Simulation summary

With r2SCAN+U, we obtain for Co$_{4}$Nb$_{2}$O$_{9}$ in P$\bar{3}$c1, No. 165 a hole mass (in the ab plane) of 18 m_e and a hole mass (along c) of 42 m_e.